First-principles data

r²SCAN on r²SCAN+rVV10 geometries predicts that a C atom (bonded to 2 H and C, and to Ge of the surface; one of 2 alike) of intact adsorbed C2H4 on adsorbate-free Ge(100) with buckled Ge-Ge dimers in a p(2×2) arrangement (areal coverage of 0.78 per square nanometer) has a net Bader charge of the carbon atom in the ground state of -0.32 e, a Bader charge on core-ionised C, counting the hole's positive charge of -1.19 e, a screening electrons gained by the adsorbate with the core hole (Bader count, which overstates charge transfer) of 0.60 and a spread of the C 1s initial-state shifts across like atoms (highest minus lowest) of 0.09 eV.